A neutral Au vacancy in ScAu3 [P63/mmc] (24-atom cell, Au-rich) was studied in AM05 (remark: doubtful: it includes the strain energy of another functional's geometry), where its defect formation enthalpy ΔHf equals 1.31 eV. bismuth phosphate (BiPO4) [Cmcm] was studied in HSE06@PBE, where its calculated energy band gap equals 5.14 eV. In the lab, BiPO4 (phase not stated) shows a band gap of 3.7 eV. Within GGA-PBE, a (001)-oriented rocksalt silver chloride surface [Fm-3m] (14.0 Å slab) is found to have an electron affinity (EA) of 4.52 eV. Experimentally, AgCl (Fm-3m) has an electron affinity of 3 eV. Within GGA-PBE, the (010) surface of Ca2PdCd [Amm2] (8.3 Å film) is found to have an average nearest-neighbor distance of 2.873 Å, a geometric slab thickness excluding atomic radii of 6.564 Å and a smallest interatomic separation of 2.771 Å.